compound  space group  case  method  remark  result
gas-phase ion-pair formation e⁻ + Ga(NMe3) → Ga⁻ + NMe3⁺ + e⁻  -  -  CCSD(T)//ωB97X-D3(BJ)  not checked against measurements; an atom's spin-orbit lowering may be too small  thermochemical threshold Eth(0 K) 8.07 eV
cobalt monosilicide (CoSi)  P2₁3, No. 198  off-center substitutional C at the Co site  r2SCAN  not checked against measurements  formation energy above that of the most favorable C site, at the Co-rich extreme where the formation energy of a native defect falls to zero 2.73 eV; formation energy above that of the most favorable C site, at the Si-rich extreme where the formation energy of a native defect falls to zero 0.00 eV; defect formation energy relative to the lowest-energy C site, with chemical potentials halfway between their extremes 1.05 eV
β-Si₃N₄(0001) slab capped with 6.0 NH₂/nm² and 6.0 NH/nm²  -  etch step (*N)2(*NH)GeF + HF(g) + H2O(g) → (*N)2GeF2···*NH2 + H2O(g) (HF adding across the Ge-N back bond (to *NH), with H2O as the proton's relay; Ge in place of the reacting Si atom), simulation cell of 1.50 nm²  RPBE//r²SCAN+rVV10  r2SCAN+rVV10 missed its lab check on barriers  ΔE‡ relative to the adsorbed reactants 1.47 eV; energy of the transition state with respect to the infinitely separated reactants 0.85 eV; reverse barrier from the adsorbed products 0.60 eV; maximum energy increase from any state to any later state along the reaction path, counting desorption 1.47 eV
the gas-phase reaction AsEt → As + Et  -  -  PBE0-D3(BJ)  -  r(As-C), leaving ligand, reactant geometry 1.969 Å; Wiberg-Mayer bond order to the leaving group (total) 1.01; inverse compliance constant of the breaking bond 229 N/m; Σq_Bader over the atoms of the leaving ligand, reactant state -0.25 e; ΔE_elec for dissociation into unrelaxed fragments 263 kJ mol⁻¹
Si(110):H (1 H per top Si)  -  etch step H(g) → H (on the site's own Si), with the surface's Si-Si (the named bond) parted (the first reaction of H• near the Si-Si back bond of (*Si)(*SiH)SiH2; once the site has reacted with 1 H2), simulation cell of 1.25 nm²  r²SCAN+rVV10  -  ΔZPE_rxn (separated reactants → product) 0.19 eV
Cl in place of Co at the CoAl(110) / 3C-SiC(111) (Si-terminated) coincidence interface  -  one solute per 0.90 nm² of interface, lattice-matched at 8:11 surface cells with a 12.4° twist, mismatch strain of 3.1% and -3.3% taken up by SiC  r2SCAN  not checked against measurements; an idealized interface, with no sites tried inside the SiC; may not be fully relaxed; the host has moments that may be an artifact; the interface was relaxed in a higher electronic state; includes a transfer of charge that parted faces wouldn't have  surface segregation energy from a substitutional site in bulk CoAl to the SiC fracture surface (negative if favorable) -7.12 eV
antiparallel PtSe₂/HfS₂ heterobilayer with AbC AcB stacking (PtSe₂ on top)  -  stacking listed bottom to top, anions in uppercase, layers strained to a common in-plane lattice constant  LDA  not checked against measurements  d_int (distance between the layers' facing atomic planes) 2.887 Å; out-of-plane potential difference (top minus bottom, in vacuum) -12.2 mV; rigid-layer shear mode frequency 15.1 cm^-1; layer-breathing mode (LBM) frequency for rigid layers 31.2 cm^-1
gas-phase reaction HfCp(OEt)3 → HfCp(OEt)2 + OEt  -  -  a collision-limit estimate on PBE0-D3(BJ)  not checked against measurements  maximum possible log10 k∞ at 200 °C, k∞ in s⁻¹ -28.9; maximum possible log10 k∞ at 300 °C, k∞ in s⁻¹ -20.3; maximum possible log10 k∞ at 400 °C, k∞ in s⁻¹ -14.2
gaseous Mo(dmae)2  -  name: bis(2-dimethylaminoethoxo)molybdenum  ωB97M-V//ωB97X-D3(BJ)  the singlet is spin-contaminated, so the true gap may differ much; a ground state's spin is unsure  quintet-to-singlet electronic energy change 0.45 eV
appearance of F⁺ from gaseous CHF₂CHF₂ under electron impact (co-products: CHF₂CHF + 2 e⁻)  -  parent molecule: 1,1,2,2-tetrafluoroethane  ωB97M-V//ωB97X-D3(BJ)  -  thermochemical threshold Eth(0 K) 22.52 eV
hexagonal wurtzite AlN containing lanthanum on 25% of cation sites, arranged as whole columns along [0001]  -  stress-free Al₃₆La₁₂N₄₈ supercell, coherent polarization reversal via the layered hexagonal structure  HSE06 on r²SCAN+rVV10 geometries  not checked against measurements  energy barrier for polarization reversal 311.7 meV per formula unit
gaseous PdCp(NH2)  -  name: amido(cyclopentadienyl)palladium  ωB97X-D3(BJ)  -  ZPE 2.982 eV